Calculated properties

Q: What does PBEsol give for a neutral Sb vacancy defect in a sheet of CdSbSe$_{3}$ (supercell size: 30 atoms)?
A: The distance between the outermost atomic planes is 4.011 Å, the average nearest-neighbor outward relaxation at the defect site is -0.618 Å and the maximum host-atom displacement is 1.341 Å.